Simulation summary

a free-standing (001) film of 6 cation layers cut from polar orthorhombic (Pca21) HfO2 (polar axis c, 1×2 cell, with 2 × (OH⁻ added on the positive face and H⁺ added on the negative face), doped with 1 Y for Hf and 1 interstitial H per 52 Å² cell, dopants in the outermost cation layer at the polarization's positive face) was studied in one-shot HSE06 on r2SCAN+rVV10 orbitals and geometries (remark: not checked against measurements), where its solution energy (taking up bixbyite Y2O3 and H2O and giving off monoclinic HfO2) equals -1.125 eV per Y.